Computed values

Na2NbF6 [P42/mnm], Sb substituting for Nb, 1 in 4; HSE06 hybrid DFT; D(E) averaged from about 0.4 eV below to about 0.4 eV above EF 0.295 states/eV per atom
ScHfIrCu [F-43m, No. 216], Mo(Hf), 1 out of 8; r2SCAN meta-GGA; D(E) averaged from about 0.4 eV below to about 0.4 eV above EF 0.626 states/eV per atom
Ti2NbRu6Al3 [C2/m, No. 12], Ti(Ru)^0 (next to 4 Al, 1 Nb and 3 Ti), periodic cell with 24 atoms; HSE06 hybrid DFT; D(E) averaged from about 0.4 eV below to about 0.4 eV above EF 0.374 states/eV per atom
ZnInPO [Pmc21]; r2SCAN+D3(BJ); D(E) averaged from about 0.4 eV below to about 0.4 eV above EF 0.076 states/eV per atom